Task: estimate the r²SCAN result for Nb4N5 (I4/m).
Answer: magnetic moment 0.0 μB/atom